Calculated properties

tetragonal Sc₂Pd₂In [P4₂/mnm, #136] / r²SCAN / shear modulus: 40 GPa / Young's modulus: 107 GPa
hexagonal cadmium telluride, He interstitial (Heᵢ) / r2SCAN+rVV10 / binding energy of one added He atom: -0.21 eV / volume that one added He atom takes up: 2.7 Å³ / change of the cell's net moment with one He atom added: 0.00 μB
trigonal Mg₇HgZn₄O₁₂ [P3m1, #156] / r2SCANh / formation energy: -2.23 eV/atom
pyrochlore lanthanum hafnate [Fd3̄m, #227] / HSE06 / electronic permittivity: 4.05 / lowest optical vibration at Γ: 45 cm⁻¹ / highest vibration at Γ, with the longitudinal shift: 761 cm⁻¹
(210)-oriented orthorhombic titanium monoboride surface [Pnma, #62] / r²SCAN / adsorption energy of O by r2SCAN: -2.549 eV
monoclinic BiZn₁₆Al₁₅O₁₆N₁₆ [Cm, #8] / r2SCANh / computed band gap: 2.89 eV
zincospiroffite (Zn₂Te₃O₈), (001) face / the study of adsorption in HSE06 (starting from r2SCAN's structures) / adsorption energy of OH by HSE06: 2.18 eV
Tm4ZrN5 [I4/m] / r²SCAN (remark: 4f levels left out) / computed band gap: 0.00 eV
rhombohedral UHfTa₂C₄ [R3m, #160] / r²SCAN / formation energy: -0.72 eV/atom
(0001)-oriented trigonal InSiTe₃ surface [P3̄1m, #162] / band alignment in G0W0 (on r2SCAN's bands) / ionisation energy by G0W0: 6.01 eV / electron affinity by G0W0: 4.94 eV
(013)-oriented orthorhombic Ti₆ON₂ surface [Pnnm, #58] / r2SCAN+rVV10 / surface energy: 2.74 J/m2
cubic gadolinium stannate [Fd3̄m, #227] / r2SCAN+U, at the ground state's structure / estimated depth of Ce³⁺'s 5d level below the conduction band: -0.65 eV